Simulation summary

Task: estimate the ωB97X-D3(BJ) result for gaseous CoCl2(NMe3)⁺ (quintet, in loosely held pieces, cation of: dichloro(trimethylamine)cobalt) (remark: a ground state's spin is unsure).
Answer: Hirshfeld charge q(Co) 0.49 e, lowest Hirshfeld (stockholder) charge at any one chlorine centre -0.21 e, highest Hirshfeld charge on any Cl atom -0.19 e, Hirshfeld atomic spin population of cobalt 2.69, lowest Hirshfeld spin population on a single Cl atom 0.15 and maximum Hirshfeld Nα − Nβ on one Cl atom 0.17

Q: What does ωB97X-D3(BJ) give for gaseous CoCl2(py)⁺ (quintet, cation of: dichloro(pyridine)cobalt)?
A: The Hirshfeld charge q(Co) is 0.52 e, the Hirshfeld charge per Cl atom is -0.01 e, the Hirshfeld charge on the pyridine ligand is 0.51 e, the Hirshfeld atomic spin population of cobalt is 2.94, the Hirshfeld ρs per Cl atom is 0.45 and the Hirshfeld spin population on the pyridine ligand is 0.16.

Task: estimate the ωB97X-D3(BJ) result for gaseous CoMe(CO)4⁻ (doublet, rearranged, anion of: tetracarbonyl(methyl)cobalt).
Answer: Hirshfeld charge q(Co) -0.10 e and Hirshfeld atomic spin population of cobalt 0.68

Task: estimate the ωB97X-D3(BJ) result for gaseous CoCl2(tmeda) (name: dichloro(tetramethylethylenediamine)cobalt).
Answer: Hirshfeld charge q(Co) 0.26 e, Hirshfeld charge per Cl atom -0.36 e, Hirshfeld charge on the tetramethylethylenediamine ligand 0.47 e, Hirshfeld atomic spin population of cobalt 2.66, Hirshfeld ρs per Cl atom 0.10 and Hirshfeld spin population on the tetramethylethylenediamine ligand 0.14

Task: estimate the ωB97X-D3(BJ) result for gaseous CoF(CO) (name: carbonylfluorocobalt).
Answer: Hirshfeld charge q(Co) 0.38 e, Hirshfeld charge q(F) -0.38 e, Hirshfeld charge on the CO ligand 0.00 e, Hirshfeld atomic spin population of cobalt 2.08, Hirshfeld atomic spin population of fluorine 0.02 and Hirshfeld spin density on the CO ligand -0.10

Q: What does ωB97X-D3(BJ) give for gaseous CoS⁺ (quintet, cation of: cobalt monosulfide)?
A: The Hirshfeld charge q(Co) is 0.77 e, the Hirshfeld charge q(S) is 0.23 e, the Hirshfeld atomic spin population of cobalt is 2.50 and the Hirshfeld atomic spin population of sulfur is 1.50.

Task: estimate the ωB97X-D3(BJ) result for gaseous CoCl(CO)3⁻ (doublet, anion of: tricarbonylchlorocobalt).
Answer: Hirshfeld charge q(Co) -0.10 e, Hirshfeld charge q(Cl) -0.47 e, algebraically smallest Hirshfeld charge of an individual carbon monoxide ligand -0.16 e, highest sum of the C and O Hirshfeld charges within one carbonyl ligand -0.11 e, Hirshfeld atomic spin population of cobalt 1.08 and Hirshfeld atomic spin population of chlorine 0.06

Q: What does ωB97X-D3(BJ) give for gaseous CoMe(CO)⁻ (doublet, anion of: carbonyl(methyl)cobalt)?
A: The Hirshfeld charge q(Co) is -0.15 e, the q_Hirshfeld(CH₃) is -0.43 e, the Hirshfeld charge on the CO ligand is -0.42 e, the Hirshfeld atomic spin population of cobalt is 1.42, the Hirshfeld-partitioned spin population of the methyl fragment is 0.00 and the Hirshfeld spin density on the CO ligand is -0.43.